the TiAl2/6H-SiC (000-1) interface was studied in r2SCAN with HSE06 band edges (remark: this method failed its lab check), where its ΦBn equals 1.51 eV and its ΦBp equals 1.40 eV. Sn(100) on Ta2O5(111) (B-type pentoxide structure) was studied in r2SCAN+rVV10 with HSE06 band edges, where its ΦBn equals 1.14 eV. Within r2SCAN with HSE06 band edges, AuCu3 on 4H-SiC(000-1) (remark: this method failed its lab check) is found to have a ΦBn of 1.39 eV and a ΦBp of 1.75 eV. Within r2SCAN+rVV10 with HSE06 band edges, ThN (110) on Zn2SnO4 (100) [spinel (110)] (remark: this method failed a lab check: a barrier's change between two metals on one substrate) is found to have a ΦBn of -0.63 eV and a ΦBp of 3.45 eV. CaSi on 4H-SiC(0001) was studied in r2SCAN with HSE06 band edges (remark: this method failed its lab check), where its ΦBn equals 0.73 eV and its ΦBp equals 2.41 eV. the Y3Si5/Si (100) interface, with Er segregation was studied in r2SCAN with HSE06 band edges (remark: this method failed its lab check; 4f levels left out), where its ΦBn equals 0.29 eV and its ΦBp equals 0.82 eV. a Sr0.5Ti0.5O0.91N0.39/GaN stack was studied in r2SCAN with hybrid band edges (remark: a learned potential made the glass; this method failed a lab check: barrier for electrons), where its CBM of Sr0.5Ti0.5O0.91N0.39 relative to GaN equals 1.273 eV. TiAl (101) on a Sr-ended orthorhombic perovskite-structured SrHfO3 (101) substrate was studied in r2SCAN+rVV10 with HSE06 band edges, where its ΦBn equals 1.58 eV. the Cr/GaSb (100) interface was studied in r2SCAN with HSE06 band edges (remark: this method failed a lab check: a barrier's change between two contacts on one III–V crystal; this method failed a lab check: a barrier's change between two nitrides or other such compounds on Si or Ge), where its ΦBn equals 0.50 eV and its ΦBp equals 0.04 eV. Within r2SCAN with HSE06 band edges, the TaPt2/SiGe (100) interface (remark: this method failed its lab check) is found to have a ΦBn of 0.79 eV and a ΦBp of 0.24 eV. Fm-3m Pd(100) on Pm-3m SrTiO3(100) was studied in r2SCAN+rVV10 with HSE06 band edges (remark: this method failed a lab check: a barrier's change between two metals on one substrate), where its ΦBn equals 0.68 eV and its ΦBp equals 2.65 eV. the HfH2/Ge (110) interface was studied in r2SCAN with HSE06 band edges (remark: this method failed its lab check), where its ΦBn equals 0.48 eV and its ΦBp equals 0.18 eV.